DFT results

We ran HSE06 hybrid DFT on Ag$_2$ScBO$_4$ in I$\bar{4}$, No. 82 (same cell size and shape as Ag$_2$AlBO$_4$) and found that its mean nearest-neighbour (NN) spacing is 1.724 Å and its Sc-site bond length averaged over the 4 nearest neighbours is 1.928 Å.

We ran DFT (PBEsol) on Er$_3$InO in Pm$\bar{3}$m, No. 221 (same cell size and shape as Sc$_3$InO) and found that its mean nearest-neighbour (NN) spacing is 2.378 Å and its Er-site bond length averaged over the 2 nearest neighbours is 2.196 Å.

When BaHfSb2 in R-3m (on the lattice of BaHfAs2) is calculated with r2SCAN meta-GGA, the mean nearest-neighbour (NN) spacing is 2.904 Å and the Sb-site bond length averaged over the 3 nearest neighbours is 2.808 Å.

When RbKCa$_2$As$_2$ in P4mm, No. 99 (same cell size and shape as RbKCa$_2$P$_2$) is calculated with r2SCAN meta-GGA, the mean nearest-neighbour (NN) spacing is 3.045 Å and the As-site bond length averaged over the 4 nearest neighbours is 2.921 Å.

When CuBC4N4 in P-43m (-2.4% biaxial strain in the (001) plane, other dimensions held) is calculated with r2SCAN meta-GGA, the mean nearest-neighbour (NN) spacing is 1.263 Å, the shortest bond length from C to its first coordination sphere is 1.148 Å and the maximum first-shell C–neighbour separation r$_{max}$ is 1.148 Å.

When Sc$_3$AlC in P6$_3$/mmc, No. 194 (same cell size and shape as Sc$_3$AlO) is calculated with r2SCAN meta-GGA, the mean nearest-neighbour (NN) spacing is 2.375 Å and the C-site bond length averaged over the 6 nearest neighbours is 2.194 Å.

We ran r2SCAN meta-GGA on Al$_2$BP$_2$As in I$\bar{4}$m2, No. 119 (+2% [100] uniaxial strain, lateral dimensions fixed) and found that its mean nearest-neighbour (NN) spacing is 2.248 Å, its shortest bond length from P to its first coordination sphere is 2.123 Å and its maximum first-shell P–neighbour separation r$_{max}$ is 2.357 Å.

We ran r2SCAN meta-GGA on Mg$_2$In in P$\bar{6}$2m, No. 189 (same cell size and shape as Mg$_2$Ge) and found that its mean nearest-neighbour (NN) spacing is 2.776 Å and its In-site bond length averaged over the 9 nearest neighbours is 2.847 Å.

We ran r2SCAN meta-GGA on PdAgN$_2$ in R$\bar{3}$m, No. 166 (same cell size and shape as PdAgO$_2$) and found that its mean nearest-neighbour (NN) spacing is 2.088 Å and its N-site bond length averaged over the 4 nearest neighbours is 2.092 Å.

When rubidium silver bismuth chloride in Fm$\bar{3}$m, No. 225 (same cell size and shape as Cs$_2$AgBiCl$_6$) is calculated with r2SCAN meta-GGA, the mean nearest-neighbour (NN) spacing is 2.921 Å and the Rb-site bond length averaged over the 12 nearest neighbours is 3.820 Å.

We ran r2SCAN meta-GGA on Cu$_3$AsTe$_4$ in I$\bar{4}$2m, No. 121 (+2% [100] uniaxial strain, lateral dimensions fixed) and found that its mean nearest-neighbour (NN) spacing is 2.578 Å, its shortest bond length from Cu to its first coordination sphere is 2.555 Å and its maximum first-shell Cu–neighbour separation r$_{max}$ is 2.581 Å.

We ran r2SCAN meta-GGA on GeSi$_5$ in C2/m, No. 12 (same cell size and shape as SnSi$_5$) and found that its mean nearest-neighbour (NN) spacing is 2.425 Å and its Ge-site bond length averaged over the 4 nearest neighbours is 2.465 Å.

We ran HSE06 hybrid DFT on ScInS2 in R3m (-3.6% biaxial strain in the (0001) plane, other dimensions held) and found that its mean nearest-neighbour (NN) spacing is 2.680 Å, its shortest bond length from S to its first coordination sphere is 2.548 Å and its maximum first-shell S–neighbour separation r$_{max}$ is 2.551 Å.

When tetradymite (Bi$_2$Te$_2$S) (+3.6% shear deformation between [11$\bar{2}$0] and [0001]) is calculated with r2SCAN+rVV10, the mean nearest-neighbour (NN) spacing is 3.005 Å, the shortest bond length from Te to its first coordination sphere is 3.025 Å and the maximum first-shell Te–neighbour separation r$_{max}$ is 3.035 Å.

When Ga3AlP2Sb2 in R3m (on the lattice of Ga3AlAs2Sb2) is calculated with r2SCAN meta-GGA, the mean nearest-neighbour (NN) spacing is 2.497 Å and the P-site bond length averaged over the 4 nearest neighbours is 2.493 Å.

When chromium monoboride in Cmcm, No. 63 (+2.25% shear deformation between [001] and [010]) is calculated with r2SCAN meta-GGA, the mean nearest-neighbour (NN) spacing is 1.949 Å, the shortest bond length from B to its first coordination sphere is 1.758 Å and the maximum first-shell B–neighbour separation r$_{max}$ is 1.783 Å.